Computed values

crystal	system	theory	remark	shortest bond from adsorbate W to surface W [Å]
WF6 adsorbed on bare tetragonal W2N(001), of the β-Mo2N type	coverage 0.68 per nm², intact	rev-vdW-DF2	partly dissociated, with a bond stretched by over 18%; the surface is metastable, as it has a lower form	2.64